Computed values

Task: estimate the r2SCAN meta-GGA result for SmMn6Sn6 (P6/mmm).
Answer: volume 19.9 Å³ per atom

Q: What does r2SCAN+U give for Na₅Mn₄O₁₀ (No. 1)?
A: The volume is 10.5 Å³ per atom.